Simulation summary

1. cubic perovskite NiCaH₃: DFT-r2SCAN (remark: doubtful) density of states within about 0.4 eV of the Fermi level 0.188 states/eV per atom
2. LaTiGe2 (space group Cmcm), (001) surface, 6.2 Å film: DFT-r2SCAN work function 3.44 eV
3. Na3Y3Se2S4 (space group P-1): DFT-PBEsol mean electronic relative permittivity 5.652, long-wavelength refractive index (mean over directions) 2.377
4. PtHfS₂Te₂ (space group Pm, monoclinic), atomically thin sheet, 1 layer: RPBE density of states within about 0.2 eV of the Fermi level 0.274 states/eV per atom
5. BiSbSeTe2 (space group R3m), As substituting for Se, 14.3% As: DFT (LDA) calculated gap between filled and empty levels 0.000 eV
6. TiMg₂GeO₆ (space group R3, rhombohedral): mBJ calculated widest gap near the Fermi level 4.655 eV, calculated gap between filled and empty levels 4.655 eV
7. (10-10)-oriented hexagonal-diamond germanium surface (space group P6₃/mmc, hexagonal), 13.9 Å film, hydrogen-capped: SCAN electron affinity 3.74 eV
8. (100)-oriented GaIn₂P₃ surface (space group Imm2, orthorhombic), 6.0 Å film: HSE06@PBE calculated band gap 1.14 eV
9. Ta₂ZrC₃ (space group Pmmn, orthorhombic): DFT-PBE energy of formation -0.76 eV/atom
10. molybdenum sulfide selenide (MoSeS), atomically thin sheet: PET-OMat-S (machine-learned potential) (remark: doubtful: the cell and its end members may not have kept one structure) energy of mixing from MoS2 and MoSe2 as such sheets -2.875 meV/atom
11. (010)-oriented NbTaAsP surface (space group Imm2, orthorhombic), 6.8 Å film: DFT-r2SCAN (remark: doubtful: it includes the strain energy of another functional's geometry) surface energy 2.55 J/m2
12. NbTa₂C₃ (space group P-3m1, trigonal), V_Nb (q = 0), 24-atom cell: DFT-r2SCAN mean outward shift of the defect site's first shell of neighbours 0.037 Å, largest shift of a host atom 0.123 Å
13. C, P substituting for C in a sheet, 5.56% P: PBE+D3 (remark: doubtful) ionization energy 4.60 eV
14. spinel GeSi₂N₄: revPBE (remark: doubtful: it includes the strain energy of another functional's geometry) energy of formation -0.60 eV/atom
15. (100)-oriented CoFeB₂ surface (space group Pmn2₁, orthorhombic), 4.5 Å film: DFT-PBEsol work function 5.21 eV
16. K2AgBi (space group Cmcm), neutral Ag-on-Bi antisite, 32-atom cell, from the pure elements: DFT-PBE (remark: doubtful: the k-mesh, or the interpolation on it, may be too coarse) defect formation energy 1.84 eV